* tetragonal dimagnesium titanate: DFT (r2SCAN) strongest infrared line wavenumber 581 cm-1, band strength A of the most intense IR absorption 794 km/mol, sum of infrared (IR) band intensities 6447 km/mol, ω_LO,max 782 cm-1